Calculations on a surface O atom (bonded to 3 In, and to Xe of the adsorbate; 0.1 Å above the adsorbate-free surface's top heavy atom) beside reacted XeF2 (split into FXe (on O) and F (on In)) on (111)-oriented bixbyite In2O3 with a bare surface (adsorbed at an areal density of 0.56/nm²) with r2SCAN+rVV10 (remark: other products may be lower) yield a shortest O-In bond distance of 2.27 Å, a maximum O–In bond length of 2.33 Å and an O(surface)-Xe(adsorbate) bond distance of 2.10 Å.